Crystal; Symmetry; System; Theory; Remark; Result
a-Al2O3 (7.2 OH/nm²); -; "reaction C2H3O2* + H* → AcOH at a full inhibitor layer of acetic acid (bound by AcOH + OH* → C2H3O2* + H2O; 5.4 per nm²), supercell area of 1.11 nm²"; r2SCAN+rVV10; "an unconfirmed saddle; one patch of a glass that a learned potential made; the slab has a lower form"; "dTS(H–O) of the bond formed in the reaction 1.03 Å; dTS(O–H) of the bond cleaved in the reaction 1.70 Å; shorter of the two scissile oxygen–aluminum bond distances at the transition state 1.90 Å; oxygen–aluminum distance in the transition state for the longer of the two such bonds broken in the reaction 2.11 Å; lower bound on the imaginary frequency along the reaction coordinate at the transition state 168 cm⁻¹"
Ni(CH3N(CH2)CH2CH(CH3)O) moiety bound to the (111) face of elemental nickel; -; -; r2SCAN+rVV10//rev-vdW-DF2; the same calculation in rev-vdW-DF2 missed its lab check; E_form (ref. Ni(s), CH4(g), NH3(g), H2O(g), H2(g)) 4.83 eV
La7Pt3; P63mc; r2SCAN structure; DFT (PBEsol); -; "areal ballistic conductance for transport normal to the (0001) plane 0.264 ×10¹⁵ S/m²; areal ballistic conductance for transport normal to the (10-10) plane 0.197 ×10¹⁵ S/m²; areal ballistic conductance for transport normal to the (11-20) plane 0.199 ×10¹⁵ S/m²; areal ballistic conductance for transport normal to the (10-11) plane 0.244 ×10¹⁵ S/m²"
a-MoO3 surface (4.1 OH nm⁻²) representing the native oxide of molybdenum; -; "MoCl5 adsorbed on a full inhibitor layer of aniline (bound by aniline + OH* → C6H6N* + H2O; 2.7 per nm²), less one molecule per cell,, A = 1.46 nm², P = 10 Pa"; transition-state theory on optB88-vdW//r2SCAN+rVV10; "not checked against measurements; one patch of a glass that a learned potential made; with estimated vibrations"; lg θeq for molecular adsorption at 400 °C, with no reactions considered -0.4
CNH* → CN* + H* on the Si/Ti-terminated C54-TiSi2(131) surface (lattice parameters a < b < c); -; -; harmonic transition-state theory on optB88-vdW//rev-vdW-DF2; the same calculation in rev-vdW-DF2 missed its lab check on barriers; "log10(k1/s⁻¹), forward step, T = 200 °C 3.0; log10(k1/s⁻¹), forward step, T = 300 °C 4.8; log10(k1/s⁻¹), forward step, T = 400 °C 6.1; log10 of the reverse rate coefficient in s⁻¹ per surface site at 300 °C, for unit coverages of the reacting species 4.2"
w-Zn0.67Mg0.33O with 4.17% Ce and 4.17% compensating vacancies on the cation sublattice; -; fully relaxed, single Zn28Mg16Ce2O48 SQS, single domain; DFT (r2SCAN); the same calculation in r2SCAN+rVV10 missed its lab check; "piezoelectric coefficient d33 20.3 pm/V; piezoelectric coefficient d31 -8.2 pm/V; piezoelectric coefficient d15 -8.7 pm/V; substrate-clamped piezoelectric response d33,f along c 10.02 pm/V"
the aqueous equilibrium [VOF4(H2O)]⁻ + HF ⇌ [VF5(OH)]⁻ + H2O; -; -; PBE0-D3(BJ)/SMD//B3LYP-D4 with no outer waters; not checked against measurements, and ωB97M-V/SMD's mean absolute error on binding constants is 8.1 log units; logarithmic equilibrium constant log K at 25 °C -14.7
gas-phase dissociative ionization e⁻ + Mg(NH2)(NEtMe) → Mg(NH2) + NEtMe⁺ (rearranged) + 2 e⁻; -; -; r2SCAN-D4//ωB97X-D3(BJ); not checked against measurements; 0 K thermochemical threshold energy 8.05 eV